Calculated properties

crystal, system, theory, remark, initial-state contribution to the O 1s binding energy shift from the average over O atoms in the defect-free film [eV], "O 1s binding energy shift in the initial-state approximation, relative to the same atom without the defect [eV]"
amorphous InGaZnO4 of low density (5.24 g/cm³), "O atom (bonded to 3 In and 1 Zn; 3.74 Å from the defect) at interstitial H (charge -1; as a hydroxyl; nearest metals Zn at 2.7 Å, In at 2.8 Å, Ga at 2.8 Å, In at 3.0 Å and Zn at 3.1 Å)", r2SCAN, "not checked against measurements; a learned potential made the glass; metals trap two of the electrons, and in HSE06 such forms are almost never as stable as charge +1; includes a lasting rearrangement of the glass; without the cell's charged background, about 0.2 eV higher per unit of positive charge; with the core hole its sign may differ", -0.06, -0.05